{"formula": "monolayer ZrS2 on a polar monolayer of CuGaP2Se6", "case": "√3×√3 on 1×1 cells, rotated by 30°, the polar layer strained to fit", "xc": "r2SCAN+rVV10", "remark": "not checked against measurements", "equi-biaxial in-plane strain ε∥ in CuGaP2Se6 [%]": 0.81, "magnitude of the electrostatic potential step across a lone CuGaP2Se6 layer on this lattice [V]": 0.356, "equi-biaxial in-plane strain ε∥ in ZrS2 [%]": 0.00}